First-principles data

Q: What does r2SCAN give for a neutral In monovacancy (V_In) in tetragonal Mg5Rh4In in P4/mmm, no. 123 (40-atom cell)?
A: The density of states within about 0.4 eV of the Fermi level is 0.494 states/eV per atom.